DFT results

1. P vacancy-F complex in the near-interface region of Al2O3 on In-terminated (001) InP, 2.0 Å from interface 1 into the InP, whose upper (001) face is cation-terminated and abuts Al2O3: DFT (r2SCAN) (remark: one site in one model; one charge is only metastable; includes a wider rearrangement of the stack; its depth differs with its charge; the same calculation in HSE06 missed its lab check) thermodynamic charge-state transition energy (+1/0) from the valence band top of InP -0.18 eV, thermodynamic charge-state transition energy (0/-1) from the valence band top of InP 1.56 eV, thermodynamic charge-state transition energy (0/-2) from the valence band top of InP 1.52 eV